Simulation summary

Calculations on the Ti5BSb3(0001) surface (P63/mcm) with r2SCAN meta-GGA yield an E_vac − EF of 3.41 eV.
Calculations on the Ho5S7(20-3) surface (C2/m) with r2SCAN meta-GGA yield an E_vac − EF of 3.86 eV.
Calculations on the (001) surface of Pt4Cu3Ge (I4/mmm) with r2SCAN meta-GGA yield an E_vac − EF of 4.59 eV.
Calculations on the TiW3(010) surface (Immm) with r2SCAN meta-GGA yield an E_vac − EF of 4.79 eV.
With r2SCAN meta-GGA, we obtain for the low-temperature Mn4Al11(1-20) surface an E_vac − EF of 4.22 eV.
Calculations on the Sc2Pd3Ga(10-13) surface (P-3m1) with r2SCAN meta-GGA yield an E_vac − EF of 4.03 eV.
Calculations on the Sn2S3(0001) surface (P-3m1) with r²SCAN+rVV10 yield an E_vac − EF of 5.21 eV. Experimentally, Sn2S3 (Pnma) has a work function of 3.97 eV (single crystal, 300 K, XPS secondary electron cutoff).
Calculations on the (01-15) surface of PrAgAl2 (R-3m) with r2SCAN meta-GGA yield an E_vac − EF of 3.38 eV.
Calculations on the Hf6NiBi2(10-10) surface (P-62m) (spin-paired calculation) with r2SCAN meta-GGA yield an E_vac − EF of 4.04 eV.
Calculations on the TaV3(210) surface (Fm-3m) with DFT (PBEsol) yield an E_vac − EF of 4.16 eV.
Calculations on the (0001) surface of Mg3Ag (P63/mmc) with r2SCAN meta-GGA yield an E_vac − EF of 4.06 eV.
With r2SCAN meta-GGA, we obtain for the Fe3B4(112) surface (Immm) an E_vac − EF of 4.88 eV.
With r2SCAN meta-GGA, we obtain for the fcc Zn(331) surface an E_vac − EF of 4.28 eV. In the lab, Zn (P63/mmc) shows a work function of 4.26 eV.
With r2SCAN meta-GGA, we obtain for the Ti3N2(01-15) surface (R-3c) an E_vac − EF of 3.18 eV.
With r2SCAN meta-GGA, we obtain for the YRh2Si(0001) surface (P63/mmc) an E_vac − EF of 2.96 eV.
With r2SCAN meta-GGA, we obtain for the (0001) surface of ScZr4Te8 (R-3m) an E_vac − EF of 3.61 eV.
Calculations on the Nd2Rh2Pd4B(112) surface (P4/mmm) with r2SCAN meta-GGA yield an E_vac − EF of 4.04 eV.
With r2SCAN meta-GGA, we obtain for the Hf6O(2-1-13) surface (R-3) an E_vac − EF of 3.98 eV.
Calculations on the Hf3Ni2Si3(010) surface (Cmcm) (spin-paired calculation) with r2SCAN meta-GGA yield an E_vac − EF of 3.48 eV.
With r2SCAN meta-GGA, we obtain for the CaTiAs2(10-14) surface (R-3m) an E_vac − EF of 4.14 eV.
With r²SCAN+rVV10, we obtain for the (10-12) surface of Nd5CuBi3 (P63/mcm) an E_vac − EF of 3.31 eV.
With r2SCAN meta-GGA, we obtain for the (0001) surface of ZrFe6Ge4 (R-3m) an E_vac − EF of 5.20 eV.
With r2SCAN meta-GGA, we obtain for the FePd8(301) surface (I4/mmm) an E_vac − EF of 5.03 eV.
With r2SCAN meta-GGA, we obtain for the (20-1) surface of Hf2CuSi2 (C2/m) an E_vac − EF of 4.47 eV.
Calculations on the (0001) surface of Bi10Se3 (R-3m) with r²SCAN+rVV10 yield an E_vac − EF of 4.16 eV.
Calculations on the HoRuSi2(010) surface (P21/m) with r2SCAN meta-GGA yield an E_vac − EF of 4.17 eV.
Calculations on the YSc4O(100) surface (Cmcm) with r2SCAN meta-GGA yield an E_vac − EF of 3.18 eV.
With DFT (PBEsol), we obtain for the (114) surface of Ti3Ni13 (P4/mmm) an E_vac − EF of 5.01 eV.
Calculations on the CaIn2(20-23) surface (P63/mmc) with r²SCAN+rVV10 yield an E_vac − EF of 3.78 eV.
Calculations on the NaPb4S5(011) surface (Immm) with r²SCAN+rVV10 yield an E_vac − EF of 4.99 eV.
Calculations on the Ho5Tl2Sb2(100) surface (Cmce) with DFT (PBEsol) yield an E_vac − EF of 4.03 eV.
Calculations on the (111) surface of L12 Ni3Pt (Pm-3m) with r2SCAN meta-GGA yield an E_vac − EF of 4.91 eV.